We ran r2SCAN+rVV10 on Co₅SiP₂ (space group I4̄m2) and found that its net spin moment is 0.00 μB/atom.
When the (110) Fe₂CoNi surface (space group P4/mmm) is calculated with r²SCAN, the surface energy γ is 2.12 J m-2.